Calculated properties

According to PBEsol on r²SCAN geometries, Ge diffusion via vacancies in WC (P6̄m2) (substitutional on the C site, paired with V_C) (remark: not checked against measurements) has an impurity–vacancy binding energy (positive if attractive) of 0.22 eV.